1. chlorine-passivated Si(100)-2×1 surface with one chlorine atom on each dimer atom, etch step Cl2(g) → Cl (on the site's neighbour Si) + Cl (on the site's own Si), with the surface's Si-Si (the named bond) parted (the first reaction of Cl2 near the Si-Si dimer bond of (*O)(*Si)(*SiCl)SiCl; O inserted in one of its back bonds), 1.18 nm² supercell: r2SCAN+rVV10 barrier ZPE correction (referenced to the adsorbed initial state) -0.02 eV, ZPE correction to the transition-state energy relative to the separated reactants 0.00 eV, zero-point vibrational energy (ZPVE) correction to the pre-reaction adsorption energy 0.01 eV, change in zero-point energy from the separated reactants to the product 0.05 eV
2. α-quartz SiO2(0001) surface with 9.7 geminal OH groups per nm², etch step (*O)SiF3 + NH3(g) → *OH + SiF3(NH2)(g) (NH3 breaking the last Si-O back bond; once the site has reacted with 1 HF), 1.44 nm² supercell: r2SCAN+rVV10 barrier ZPE correction (referenced to the adsorbed initial state) 0.00 eV, ZPE correction to the transition-state energy relative to the separated reactants 0.10 eV, zero-point vibrational energy (ZPVE) correction to the pre-reaction adsorption energy 0.1 eV, ZPE correction to the reaction energy (separated reactants → separated products) 0.01 eV
3. clean Si(001)-2×1, with its top layer of Ge, reaction Si2H6(g) → SiH3* + SiH3* (dissociative adsorption; the two halves go to neighbouring atoms of two dimers in one row) at whichever two nearby dimer atoms give the lowest path (bare Ge and bare Ge), 2.36 nm² cell: r2SCAN+rVV10 zero-point vibrational contribution to the activation energy out of the adsorbed precursor state -0.03 eV, zero-point energy correction to the transition-state energy relative to the separated reactants -0.02 eV, zero-point vibrational energy (ZPVE) correction to the adsorption energy of the reactant before it reacts 0.02 eV, zero-point vibrational energy (ZPVE) correction to the reaction energy of the product relative to the separated reactants 0.05 eV